Calculated properties

- beta-Si3N4, iron incorporated on the silicon sublattice, charge -1, spin 5/2, about Cs symmetry, nucleus: Si with 4 N at 1.69 to 1.75 Å, 3.11 Å from the atom with the most spin, mean of 2 alike: r2SCAN on HSE06 geometries net spin on the atom (in its Voronoi cell) 0.016 electrons
- Si, rhenium at a substitutional site, charge 0, spin 1/2, about D2d symmetry, nucleus: Si with 4 Si at 2.35 to 2.37 Å, 3.86 Å from the atom with the most spin, mean of 4 alike: DD-PBE0 on HSE06 geometries (remark: a mean over unlike nuclei or directions) net spin on the atom (in its Voronoi cell) 0.008 electrons
- alpha-quartz SiO2 (#154), silicon monovacancy, charge -3, spin 1/2, about C1 symmetry, nucleus: Si with 4 O at 1.61 to 1.62 Å, part of the defect, 3.88 Å from the atom with the most spin: DD-PBE0 on HSE06 geometries (remark: HSE06, which gave the structure, may spread the hole too far) net spin on the atom (in its Voronoi cell) 0.000 electrons
- 4H-SiC (#186), pair made of a carbon monovacancy and fluorine incorporated on the carbon sublattice, 4H polytype, charge +2, spin 1/2, on the quasi-cubic site of C and the quasi-cubic site of C, about C1 symmetry, nucleus: Si with 3 C at 1.87 to 1.90 Å and 1 Si at 2.65 Å, with the most spin: DFT-HSE06 net spin on the atom (in its Voronoi cell) 0.261 electrons, net s spin on the atom (in its PAW sphere) 0.028 electrons, net p spin on the atom (in its PAW sphere) 0.100 electrons, net d spin on the atom (in its PAW sphere) 0.007 electrons
- monoclinic HfO2, interstitial carbon atom, charge -1, spin 1/2, about C1 symmetry, nucleus: Hf with 7 O at 2.04 to 2.28 Å and 1 C at 2.51 Å, 2.51 Å from the atom with the most spin: DD-PBE0 on HSE06 geometries (remark: this charge is never the stable one) net spin on the atom (in its Voronoi cell) 0.072 electrons
- m-ZrO2, carbon incorporated on the oxygen sublattice, charge +2, spin 1, on the O site with 3 Zr at a mean 2.09 Å, about C1 symmetry, nucleus: C with 1 O at 1.32 Å and 3 Zr at 2.37 to 2.44 Å, part of the defect and with the most spin: r2SCAN on HSE06 geometries (remark: this charge is never the stable one; the ground state is unsure) net spin on the atom (in its Voronoi cell) 1.192 electrons